Simulation summary

baddeleyite-type hafnium oxide, vacant oxygen site neighboring barium on the hafnium site, charge -1, spin 1/2, on the O site with 3 Hf at a mean 2.08 Å, about C1 symmetry, nucleus: Ba with 8 O at 2.38 to 3.37 Å, part of the defect, 3.54 Å from the atom with the most spin; r2SCAN on HSE06 geometries (remark: the isotropic part lacks core polarization); isotropic ¹³⁷Ba hyperfine coupling a: 441 MHz; axial ¹³⁷Ba hyperfine coupling b (A∥ = a + 2b): 47.0 MHz
hydroxylated monoclinic ZrO2(001), with 7.5 bridging OH per nm², O atom (in C4H10AlO; bonded to C and Al, and to Zr of the surface) of the adsorbed product of the step O-H* + AlMe2(OiPr) → O-AlMe(OiPr)* + CH4, coverage 0.93 per nm²; PBEsol ΔSCF on r2SCAN+rVV10 geometries (remark: not checked against measurements; the product may have lower forms); core-level O 1s binding-energy shift (relative to O bonded to C and Al in gaseous AlMe2(OiPr)): -0.78 eV
monoclinic gallium oxide, nitrogen on the oxygen site neighboring magnesium on the gallium site, charge +3, spin 1/2, on the O site with 3 Ga at a mean 1.91 Å and the Ga site with 6 O at a mean 2.00 Å, about C1 symmetry, nucleus: N with 2 O at 1.34 Å and 1 Ga at 2.17 Å, part of the defect and with the most spin; DD-PBE0 on HSE06 geometries; isotropic ¹⁴N hyperfine coupling a: 46.1 MHz; axial ¹⁴N hyperfine coupling b (A∥ = a + 2b): 38.6 MHz; quadrupole coupling eQVzz/h of ¹⁴N: 4.42 MHz; net spin on the atom (in its Voronoi cell): 0.639 electrons
single-layer WSe2, one impact of a neutral 25 eV H atom, incidence along the surface normal, lateral distance 0.51 Å to an Se at the top and 1.48 Å to a W 1.7 Å below the top, slab temperature 0 K; r2SCAN molecular dynamics (remark: the pseudopotentials make the closest collision's repulsion too low; one trajectory, not a mean); kinetic energy of the atoms that stay (at the run's end, after 80 fs): 0.89 eV; gain in potential energy (at the run's end, after 80 fs): 0.72 eV; energy carried off by the damping that stands for the surrounding solid (at the run's end, after 80 fs): 0.00 eV
atomic P on the stepped Ir(211) surface, P areal density 1.4 nm⁻², minimum-energy site; rev-vdW-DF2; vibrational frequency of P in the fixed host (lowest of three modes): 185 cm⁻¹; vibrational frequency of P in the fixed host (middle of three modes): 227 cm⁻¹; vibrational frequency of P in the fixed host (highest of three modes): 295 cm⁻¹
cyclo[CH2CH2CH2CH2CH2] adsorbed on Si/Ti-terminated Ti5Si3(0001); detailed balance with unit sticking on rev-vdW-DF2 (remark: this method missed its lab check on binding energies; the program warned about an electronic state); log10 of the desorption rate constant in s⁻¹ (200 °C): 10.7; log10 of the desorption rate constant in s⁻¹ (300 °C): 11.8; log10 of the desorption rate constant in s⁻¹ (400 °C): 12.6
gaseous HfCl2Br2, name: dibromodichlorohafnium; binary-encounter-Bethe (BEB) theory on G0W0 levels//ωB97X-D3(BJ) (remark: not checked against measurements); total electron-impact ionization cross section at 100 eV: 17.8 Å²; total electron-impact ionization cross section at 200 eV: 13.5 Å²; total electron-impact ionization cross section at 500 eV: 7.67 Å²; total electron-impact ionization cross section at 1000 eV: 4.58 Å²
(Si, C)-codoped rock-salt Al0.67Sc0.33N with 8.33% of the cations replaced by Si and 8.33% of the anions by C, fully relaxed, single Al28Sc16Si4C4N44 SQS; HSE06 on r2SCAN+rVV10 geometries (remark: the same calculation in r2SCAN+rVV10 missed its lab check); energy relative to the wurtzite phase: 204.1 meV per formula unit
Cu2Al3 in P-3m1, free-standing 1.06 nm diameter [2-1-10] nanowire, 25 atoms per repeat, as Al15Cu10, 300 K, current along the wire; RPBE on rescaled r2SCAN geometries (remark: not checked against measurements; run without spin, though it may be magnetic); ballistic conductance: 7.10 G₀; ballistic conductance per cross-sectional area: 0.598 ×10¹⁵ S/m²; ratio to the bulk's ballistic conductance per area: 0.983; ratio to the bulk's conductivity (at the same constant relaxation time): 0.826
4H-silicon carbide in P6_3mc, sulfur on the carbon site neighboring sulfur on the carbon site, 4H polytype, charge +1, spin 1/2, on the hexagonal site of C and the quasi-cubic site of C, about Cs symmetry, nucleus: Si with 3 C at 1.84 to 1.86 Å and 1 S at 2.29 Å, with the most spin; r2SCAN on HSE06 geometries; net spin on the atom (in its Voronoi cell): 0.251 electrons
bixbyite yttrium oxide, germanium on the yttrium site, charge 0, spin 1/2, on the Y site with 6 O at a mean 2.28 Å, about C3 symmetry, nucleus: Y with 6 O at 2.24 to 2.35 Å, 3.79 Å from the atom with the most spin, mean of 3 alike; HSE (remark: this charge is never the stable one; the isotropic part lacks core polarization); principal ⁸⁹Y hyperfine value (smallest in size): -4.81 MHz; principal ⁸⁹Y hyperfine value (middle in size): -4.84 MHz; principal ⁸⁹Y hyperfine value (largest in size): -6.65 MHz
Si2H6 adsorbed on Ru/Si-terminated CsCl-type RuSi(110) precovered with 14.4 Si per nm², slab area 0.97 × 10⁻¹⁴ cm² per cell; optB88-vdW//rev-vdW-DF2 (remark: the same calculation in rev-vdW-DF2 missed its lab check on clean surfaces; an adsorbate has partly split; it may split as it lands; it binds differently on the clean surface); change in adsorption energy from the clean surface (positive if weaker): 2.08 eV
HF* → F* + H* on F-precovered Ru(0001) (11.8 F atoms/nm²), slab area 1.02 × 10⁻¹⁴ cm² per cell; harmonic transition-state theory on rev-vdW-DF2 (remark: this method missed its lab check on clean surfaces' barriers); log10 of the backward rate constant in s⁻¹ (300 °C, per site at unit coverages): 8.0; log10 of the reaction probability per collision from the gas (300 °C, if the layer doesn't block it): -11.2
perovskite BaZrO3:Zn,Ta (1 Zn_Zr + 2 Ta_Zr per 8 f.u.), lowest in energy of the arrangements tried, relaxed to σ_ij = 0, P4/mmm space group; r2SCAN+rVV10 (remark: not checked against measurements; its symmetry isn't settled); share of O in the valence band edge: 0.75; share of Zn in the valence band edge: 0.21; share of Zr in the conduction band edge: 0.52; share of Ta in the conduction band edge: 0.39; share of O in the conduction band edge: 0.06
F-covered monoclinic ZrO2(-111), 18.0 F atoms/nm², reaction Zr(OH)* + 3 F* → Zr vacancy + ZrF3(OH)(g) at a top Zr atom (originally bonded to 6 F; already out on the surface, 6.4 Å from its lattice site), reconstructed surface, 1.33 nm² cell; rev-vdW-DF2//r2SCAN+rVV10 (remark: not checked against measurements; includes a rearrangement of the surface; the surface has many rebuilt forms, and lower ones may exist; the surface is metastable, as it has a lower form); desorption energy of the etch product: 1.88 eV
α-quartz silica, vacant oxygen site neighboring germanium on the silicon site, net spin moment: 1 μB for charge +1, 0 μB for charge 0, metastable defect configuration for charge +1; r²SCAN (remark: one charge is never the lowest (negative U); from an extrapolated curve; such barriers missed their lab check, and real ones can be far lower); classical capture barrier from the configuration-coordinate curves (electron capture at charge +1): 2.01 eV; classical capture barrier from the configuration-coordinate curves (hole capture at charge 0): 0.24 eV; Marcus capture barrier (hole capture at charge 0): 0.29 eV
amorphous Ga-Zn-O with Ga:Zn = 1:5, O atom (bonded to 1 Ga and 3 Zn; to 1 Ga and 2 Zn without the defect; 3.13 Å from the defect) at an O vacancy with one H 2.3 Å away (charge -1; as H on metal; the missing O was bonded to 2 Ga and 1 Zn; the metals nearest to the vacant site are Ga at 1.6 Å, Ga at 1.8 Å, Zn at 2.5 Å, Zn at 2.9 Å and Zn at 3.3 Å); LAK on r2SCAN geometries (remark: such values missed their lab check; a learned potential made the glass; metals trap two of the electrons, and in HSE06 such forms are almost never as stable as charge +1); quadrupole coupling C_Q of ¹⁷O: 3.70 MHz
In_5 cluster supported on a MoTe2 monolayer, adsorbed without reacting with the surface; GGA-PBEsol (remark: the same calculation in r2SCAN+rVV10 missed its lab check; the program warned about an electronic state); energy of the heaped or upright form less the flat-lying form: -0.02 eV
amorphous In-Ga oxide (In:Ga = 1:2), O atom (bonded to 3 Ga at 1.88 to 1.96 Å), defect-free, quenched sample 5; LAK on r2SCAN geometries (remark: such values missed their lab check; a learned potential made the glass); quadrupole coupling C_Q of ¹⁷O: 4.30 MHz
slab model of the orthorhombic Pca21 ZrO2 (001) surface (free-standing, 6 cation layers), polar axis ∥ c, per 1×2 cell of 53 Å²: 2 OH⁻ on the positive face, 2 H⁺ on the negative face, 2 Dy-for-Zr substitutions, 1 O vacancy, with Dy in the surface cation layer at the negative end of the polarization; r2SCAN on r2SCAN+rVV10 geometries (remark: not checked against measurements); solution energy (taking up bixbyite Dy2O3 and giving off monoclinic ZrO2): -0.302 eV per Dy
amorphous Ga-Zn-O with Ga:Zn = 2:1, Zn atom (bonded to 4 O; 3.76 Å from the defect) at an O vacancy holding one H (charge +1; as H on metal; the missing O was bonded to 3 Ga; nearest metals Ga at 1.8 Å, Ga at 1.9 Å, Ga at 2.9 Å, Ga at 3.5 Å and Zn at 3.5 Å); HSE06 on r2SCAN geometries (remark: such values missed their lab check; a learned potential made the glass); quadrupole coupling C_Q of ⁶⁷Zn: -32.0 MHz
the reaction TiF4* → TiF3* + F* on Al-terminated Al3Ti(110) precovered with 3.6 CH3CH(CH2)CH3 per nm², 1.4 nm² cell; harmonic transition-state theory on rev-vdW-DF2 (remark: this method missed its lab check on clean surfaces' barriers; the saddle has no imaginary mode on a rigid slab; the layer rearranges into a higher form than its reference, and a lower one may exist; may be too fast, as any rise to the separated fragments isn't counted); log10 of the forward rate constant in s⁻¹ (200 °C): 4.1; log10 of the forward rate constant in s⁻¹ (300 °C): 5.7; log10 of the forward rate constant in s⁻¹ (400 °C): 6.8; log10 of the reaction probability per collision from the gas (300 °C, if the layer doesn't block it): -0.4
the reaction AlCpI* → AlI* + (Cp)* on Al/Cu-terminated θ-CuAl2(101); r2SCAN+rVV10//rev-vdW-DF2 (remark: this method puts whole depositions too far uphill); reaction energy (each species adsorbed separately): -0.07 eV
bare (110)-oriented tantalum surface, ordered monolayer of the phosphonic acid C12H24F3O3P (R-PO(OH)2 → RPO3H* + ½ H2, R = 12,12,12-trifluorododecyl), molecules packed at 3.26 per nm², 1 to a cell; rev-vdW-DF2 (remark: this kind of calculation missed its lab check; such tilts were far too large); tilt of the tails from the surface normal: 54 degrees
Ru2Al3 in I4/mmm, Mg on Al's site, the lowest of the inequivalent sites; PBEsol on r2SCAN geometries (remark: not checked against measurements); solution energy (against bulk Mg and bulk Al): 1.40 eV
amorphous In-Zn oxide (In:Zn = 1:1), O atom (bonded to 1 In and 3 Zn; 2.79 Å from the defect) at an O vacancy (charge +2; the missing O was bonded to 2 In and 2 Zn; nearest metals Zn at 2.1 Å, Zn at 2.2 Å, In at 2.3 Å, In at 2.8 Å and In at 3.3 Å); LAK on r2SCAN geometries (remark: such values missed their lab check; a learned potential made the glass); quadrupole coupling C_Q of ¹⁷O: 1.55 MHz
cristobalite-like germanium diselenide in I-42d, interstitial tantalum atom; r2SCAN+rVV10 with HSE06 band edges (remark: a lower state may be missing; spin-orbit coupling matters here, and is left out; less sure for a partly filled d or f shell; a charge may not be stable); transition level above valence band (+2/+1): 0.99 eV; transition level below conduction band (+2/+1): 1.38 eV; transition level above valence band (+1/0): 1.19 eV; transition level below conduction band (+1/0): 1.18 eV; transition level above valence band (-2/-3): 2.11 eV; transition level below conduction band (-2/-3): 0.27 eV
amorphous In-Ga oxide (In:Ga = 3:1), O atom (bonded to 3 In; to 3 In and 1 Ga without the defect; 2.92 Å from the defect) at interstitial H (charge -1; as H on metal; nearest metals In at 1.8 Å, Ga at 2.1 Å, In at 2.7 Å, In at 2.9 Å and In at 3.3 Å); HSE06 on r2SCAN geometries (remark: such values missed their lab check; a learned potential made the glass; usually not the lowest form at this charge); quadrupole coupling C_Q of ¹⁷O: -3.43 MHz
hexagonal boron nitride, beryllium on the boron site neighboring a boron antisite on the nitrogen site, at the measured lattice, charge 0, spin 1/2, about Cs symmetry, nucleus: N with 3 B at 1.45 to 1.47 Å, 2.51 Å from the atom with the most spin, mean of 2 alike; DD-PBE0 on HSE06 geometries (remark: the sign means little, as η is near 1); quadrupole coupling eQVzz/h of ¹⁴N: 0.26 MHz
α-gallium nitride, interstitial molybdenum atom, charge +1, spin 1/2, about C3v symmetry, nucleus: N with 4 Ga at 1.93 to 2.07 Å and 1 Mo at 2.36 Å, 2.36 Å from the atom with the most spin, mean of 3 alike; r2SCAN on HSE06 geometries (remark: in a test radical the isotropic part was over 25% off the all-electron value); isotropic ¹⁴N hyperfine coupling a: -3.95 MHz; axial ¹⁴N hyperfine coupling b (A∥ = a + 2b): 0.59 MHz
indium and lutetium co-doped zinc blende AlN, 8.33 at.% In and 8.33 at.% Lu on the cation sublattice, fully relaxed, single Al40In4Lu4N48 SQS; r2SCAN+rVV10; effective coordination number of N: 3.8; mean bond length of N: 1.921 Å
a-InGaZnO (In:Ga:Zn = 1:3:2), O atom (bonded to 2 Ga and 1 Zn; 3.84 Å from the defect) at an O vacancy with one H 3.8 Å away (charge -1; as H on metal; the missing O was bonded to 3 Ga; the metals nearest to the vacant site are Ga at 1.4 Å, In at 2.1 Å, Zn at 2.4 Å, Ga at 3.3 Å and Ga at 3.4 Å); HSE06 on r2SCAN geometries (remark: such values missed their lab check; a learned potential made the glass; metals trap two of the electrons, and in HSE06 such forms are almost never as stable as charge +1); quadrupole coupling C_Q of ¹⁷O: 6.20 MHz